Computed values

r2SCAN+rVV10 predicts that the (221) surface of NiSnSe (space group P213) (no spin) has a γ$_{surf}$ of 1.01 J m-2. r2SCAN gives the (010) facet of orthorhombic Zr$_{6}$S (space group F222) a γ$_{surf}$ of 1.66 J m-2. r2SCAN+rVV10 gives the (101) facet of monoclinic ordered CuMgHg$_{1.5}$Cd$_{0.5}$GaTe$_{5}$ (space group C2) a γ$_{surf}$ of 0.38 J m-2. r2SCAN gives the (20-23) facet of hexagonal PdAg (space group P6$_{3}$/mmc) a γ$_{surf}$ of 1.33 J m-2. r2SCAN predicts that the (1-10) surface of TlBaLaSc2Se2S4 (space group P-1) has a γ$_{surf}$ of 0.45 J m-2. r2SCAN predicts that the (10-17) facet of rhombohedral Ti$_{2}$W$_{3}$Re$_{2}$Os (space group R-3m) has a γ$_{surf}$ of 3.72 J m-2. r2SCAN gives the (100) facet of monoclinic GaWN$_{3}$ (space group Cc) (remark: may be polar) a γ$_{surf}$ of 1.47 J m-2. r2SCAN+rVV10 gives the (110) facet of cubic In$_{4}$Bi$_{3}$ (space group I-43d) a γ$_{surf}$ of 0.54 J m-2. r2SCAN gives the (331) facet of cubic LiTl$_{2}$CrF$_{6}$ (space group Fm-3m) a γ$_{surf}$ of 0.32 J m-2. r2SCAN+rVV10 gives the (12-32) facet of rhombohedral (Se$_{6}$)(Te$_{3}$Se$_{3}$) (space group R3) a γ$_{surf}$ of 0.24 J m-2. r2SCAN+rVV10 gives the (001) facet of monoclinic TlSb$_{2}$I$_{3}$ (space group C2/m) a γ$_{surf}$ of 0.15 J m-2. r2SCAN gives the (118) facet of tetragonal TaBeB (space group I-4m2) a γ$_{surf}$ of 3.67 J m-2. r2SCAN+D4 gives the (0001) surface of PtSe2 (space group R-3m) a γ$_{surf}$ of 0.09 J m-2. r2SCAN+rVV10 predicts that the (110) surface of Rb2TlP7 (space group P1) (remark: may be polar) has a γ$_{surf}$ of 0.24 J m-2. r2SCAN+rVV10 predicts that the (210) facet of cubic AlSb (aluminum antimonide) (space group Pa-3) has a γ$_{surf}$ of 0.72 J m-2. r2SCAN predicts that the (211) facet of tausonite (STO) has a γ$_{surf}$ of 1.24 J m-2. r2SCAN+rVV10 predicts that the (001) facet of orthorhombic RbAgCdTe$_{2}$ (space group Pnma) has a γ$_{surf}$ of 0.38 J m-2. r2SCAN predicts that the (001) facet of tetragonal ordered In$_{0.5}$Ga$_{0.5}$N (space group I-42d) (remark: may be polar) has a γ$_{surf}$ of 2.28 J m-2. r2SCAN predicts that the (0001) facet of hexagonal Ba$_{2}$Ni$_{2}$Cu (space group P6$_{3}$mc) (no spin) has a γ$_{surf}$ of 0.25 J m-2. r2SCAN predicts that the (31-1) facet of monoclinic MnBe$_{2}$B$_{2}$ (space group C2/m) has a γ$_{surf}$ of 1.59 J m-2. r2SCAN+rVV10 predicts that the (01-12) facet of rhombohedral RbPbAt$_{3}$ (space group R3c) has a γ$_{surf}$ of 0.15 J m-2. r2SCAN predicts that the (021) facet of orthorhombic HgS (mercury sulfide) (space group Pnma) has a γ$_{surf}$ of 0.16 J m-2. As measured, Zr (α (hcp), P63/mmc) has a mean surface energy of 1.9 J/m². r2SCAN+D4 predicts that the (11-20) surface of Zr (space group R-3m) (remark: perhaps lowered by a distortion) has a γ$_{surf}$ of 1.75 J m-2. r2SCAN predicts that the (001) facet of orthorhombic Ca$_{7}$YPd$_{8}$ (space group Pmm2) has a γ$_{surf}$ of 0.58 J m-2. r2SCAN+rVV10 predicts that the (11-21) facet of trigonal TiNb$_{2}$ (space group P-3m1) has a γ$_{surf}$ of 2.47 J m-2. r2SCAN+rVV10 predicts that the (110) facet of tetragonal Na$_{4}$UO$_{5}$ (space group I4/m) has a γ$_{surf}$ of 0.59 J m-2. r2SCAN gives the (001) surface of Sc3Ru4Sn (space group P4/mmm) a γ$_{surf}$ of 2.00 J m-2. r2SCAN gives the (102) surface of AgZn2AlO4 (space group I-42m) a γ$_{surf}$ of 1.24 J m-2. r2SCAN predicts that the (113) facet of tetragonal Ta$_{2}$ZnGa$_{5}$ (space group P-4m2) has a γ$_{surf}$ of 1.68 J m-2. r2SCAN+rVV10 predicts that the (10-17) surface of Bi2SbAs (space group R3m) has a γ$_{surf}$ of 0.49 J m-2. r2SCAN gives the (131) facet of monoclinic Ti$_{4}$Ta$_{2}$C$_{5}$ (space group C2/m) a γ$_{surf}$ of 2.12 J m-2. r2SCAN+rVV10 gives the (011) surface of Cs2BaIr (space group Cmcm) a γ$_{surf}$ of 0.21 J m-2.